First-principles data

hydroxylated α-cristobalite SiO2(101) (single silanols, 4.9 OH/nm²), C atom (in C6H17N2OZr; bonded to 3 H and N; C-N 1.44 Å) of the adsorbed product of the step O-Zr(NEtMe)3* + H2O → O-Zr(NEtMe)2(OH)* + HNEtMe (earlier: Zr(NEtMe)4 binds at O-H and loses NEtMe as HNEtMe), coverage 0.61 per nm² by PBEsol ΔSCF on r²SCAN+rVV10 geometries (remark: not checked against measurements; the product may have lower forms) => core-electron binding-energy shift, C 1s, relative to C bonded to 3 H and N in Zr(NEtMe)4 gas, averaged over 4 such sites -0.08 eV
4H-CSi, Tc_Si, 4H polytype, charge -1, on the Si site with 4 C at 1.89 to 1.90 Å, atom: C with 3 Si at 1.86 Å and 1 Tc at 2.02 Å, 2.0 Å from the defect by r²SCAN ΔSCF (remark: such values missed their lab check) => carbon 1s core-electron binding energy minus its value at the same site in the defect-free lattice -0.81 eV, C 1s core-level shift with respect to the site-averaged pristine bulk value -0.79 eV, C 1s BE shift due to initial-state effects, relative to the same lattice site in the pristine bulk -0.57 eV, screening contribution to the C 1s binding-energy shift with respect to the corresponding site in the pristine crystal -0.24 eV
pristine (001) facet of m-HfO2, C atom (in C4H10AlO; bonded to H, O and 2 C) of reacted AlMe2(OiPr) (split into C4H10AlO (on Hf and O) and CH3 (on Hf)), coverage 0.95 per nm² by PBEsol ΔSCF on r²SCAN+rVV10 geometries (remark: not checked against measurements; the surface is metastable, as it has a lower form; other products may be lower) => C 1s CLS (zero at C attached to H, O and 2 C in gas-phase Me2AlOiPr) 0.03 eV